Calculated properties

Pd15VB8 (space group Cm, no. 8) | r2SCAN | formation energy: -0.2 eV per atom
ZnRuO4 (space group Cmmm) | r2SCAN+rVV10 | formation energy: -1.1 eV per atom